{"compound": "low-cristobalite SiO2(101) (single-silanol coverage: 4.9 nm⁻²)", "system": "band of the Si-O stretch of OH bonded to Si (mixed with the bend of OH bonded to Si; motion of the slab's own bonds; 6 modes per cell) at the reacting site before the step O-H* + HfCp(NMe2)3 → O-Hf(C5H5)(NMe2)2* + HNMe2, in-plane cell area of 1.6 nm²", "method": "r2SCAN+rVV10", "d_avg of the bonds involved in the stretching mode [Å]": 1.630, "Cartesian harmonic force constant k coupling the two atoms along their bond [eV/Å²]": 26.3, "fraction of the band's vibrational character from the assigned motion [%]": 54}